First-principles data

With LAK on r2SCAN geometries, we obtain for the 12 In atoms in amorphous In-Ga-Zn oxide (In:Ga:Zn = 1:4:1) (defect-free, quenched sample 7) (remark: such values missed their lab check, which had only other elements; a learned potential made the glass) an overall mean magnitude of the ¹¹⁵In NMR quadrupolar coupling C_Q of 180 MHz, a mean absolute value of C_Q (e²qQ/h) for ¹¹⁵In in the 6 InO5 polyhedra of 168 MHz and a mean absolute value of C_Q (e²qQ/h) for ¹¹⁵In in the 6 InO6 polyhedra of 193 MHz.
Calculations on Al_In-F complex near the a-HfO2/a-In2O3 interface (in the amorphous In2O3, 6.7 Å away from interface 1) with DFT-HSE06 (remark: one site in one model) yield a net spin magnetic moment in charge state +1 of 0.00 μ_B.